When a neutral missing Sn atom ($\mathrm{V_{Sn}}$) in SnSi$_{3}$ in Pmma, orthorhombic (Si-rich case, periodic cell with 32 atoms) is calculated with DFT (PBE), the E$_{form}$ is 1.0 eV.
When neutral Se on the W site ($\mathrm{Se_{W}}$) (next to 3 Se and 3 Te) in WMoSeTe$_{3}$ in Cm, monoclinic (24-atom supercell, elemental reference states) is calculated with rev-vdW-DF2, the E$_{form}$ is 2.7 eV.
When a neutral Mo interstitial in Mo2S3Te in P3m1 (24-atom cell, from the pure elements) is calculated with DFT (LDA) (remark: doubtful: it includes the strain energy of another functional's geometry), the E$_{form}$ is 2.8 eV.
We ran DFT (PBEsol) on neutral P on the As site ($\mathrm{P_{As}}$) (site 1 of 2) in Ga$_{2}$PAs in R3m, rhombohedral (32-atom supercell, elemental reference states) and found that its E$_{form}$ is -0.2 eV.
When a neutral missing N atom ($\mathrm{V_{N}}$) in Nb$_{2}$CN in P-3m1, trigonal (biaxially strained by +2% in the (0001) plane, supercell of 36 atoms, pure-element chemical potentials) is calculated with DFT (PBEsol), the E$_{form}$ is 2.1 eV.
We ran DFT (LDA) on a neutral Ti-on-Sb antisite in ZrTiAl2Sb2 in F222 (36-atom cell, from the pure elements) (remark: doubtful: it includes the strain energy of another functional's geometry) and found that its E$_{form}$ is 0.9 eV.
We ran PBE+D3(BJ) on neutral H at an interstitial site ($\mathrm{H_{i}}$) in Na$_{4}$BaS$_{2}$Br$_{2}$ in P4/mmm, tetragonal (36-atom supercell, elemental reference states) (remark: doubtful: it includes the strain energy of another functional's geometry) and found that its E$_{form}$ is 1.6 eV.
We ran PBE+D3(BJ) on a neutral S vacancy (site 1 of 3) in Ti2S3Se in P3m1 (24-atom cell, from the pure elements) and found that its E$_{form}$ is 3.1 eV.
When a neutral N interstitial ($\mathrm{N_{i}}$) in GeSi$_{5}$N$_{8}$ in R-3m, rhombohedral (28-atom supercell, elemental reference states) is calculated with DFT (PBEsol), the E$_{form}$ is 5.3 eV.
We ran DFT (LDA) on a neutral Ga interstitial ($\mathrm{Ga_{i}}$) in InGaAs$_{2}$ in Pm, monoclinic (32-atom supercell, elemental reference states) (remark: doubtful: it includes the strain energy of another functional's geometry) and found that its E$_{form}$ is 1.4 eV.
We ran MACE-MPA-0 (machine-learned potential) on a neutral missing Ge atom ($\mathrm{V_{Ge}}$) (site 2 of 2) in ScGe$_{2}$SbTe$_{5}$ in P3m1, trigonal (36-atom supercell, elemental reference states) (remark: doubtful: it includes the strain energy of another functional's geometry) and found that its E$_{form}$ is -0.2 eV.
We ran DFT (LDA) on a neutral missing Ga atom ($\mathrm{V_{Ga}}$) in In$_{2}$GaAs$_{2}$Sb in Cm, monoclinic (30-atom supercell, elemental reference states) (remark: doubtful: it includes the strain energy of another functional's geometry) and found that its E$_{form}$ is 3.1 eV.
When neutral In on the Sb site ($\mathrm{In_{Sb}}$) (site 2 of 2) in In$_{2}$PSb in P3m1, trigonal (32-atom supercell, elemental reference states) is calculated with MACE-MPA-0 (machine-learned potential), the E$_{form}$ is 0.9 eV.
When neutral H at an interstitial site ($\mathrm{H_{i}}$) in ZrReSi in P31m, trigonal (27-atom supercell, elemental reference states) is calculated with DFT (PBEsol), the E$_{form}$ is -0.1 eV.
When a neutral missing Ta atom ($\mathrm{V_{Ta}}$) in Ba$_{2}$AlTaO$_{6}$ in Fm-3m, cubic (40-atom supercell, elemental reference states) is calculated with DFT (PBE) (remark: doubtful: it includes the strain energy of another functional's geometry), the E$_{form}$ is 16.4 eV.
We ran DFT (r2SCAN) on a neutral missing Ge atom ($\mathrm{V_{Ge}}$) in Ge$_{2}$SiN$_{4}$ in I-42d, tetragonal (28-atom supercell, elemental reference states) and found that its E$_{form}$ is 8.1 eV.